Simulation summary

a-InGaZnO (In:Ga:Zn = 1:4:1), O atom (bonded to 2 In and 1 Ga; 3.32 Å from the defect) at interstitial H (charge -1; as a hydroxyl; nearest metals Ga at 2.4 Å, Ga at 2.6 Å, Zn at 2.7 Å, Ga at 2.8 Å and In at 3.0 Å) by HSE06 on r2SCAN geometries (remark: such values missed their lab check; a learned potential made the glass; it may ionize in a larger cell; metals trap two of the electrons, and in HSE06 such forms are almost never as stable as charge +1) → ¹⁷O C_Q 5.55 MHz
amorphous InGaO_x (In/Ga = 1/5), O atom (bonded to 1 In and 3 Ga; 3.86 Å from the defect) at an O vacancy holding two H (charge +2; as one H on metal and a hydroxyl; the missing O was bonded to 3 Ga; nearest metals Ga at 1.8 Å, Ga at 2.1 Å, Ga at 2.1 Å, Ga at 3.1 Å and Ga at 3.6 Å) by HSE06 on r2SCAN geometries (remark: such values missed their lab check; a learned potential made the glass) → ¹⁷O C_Q 1.74 MHz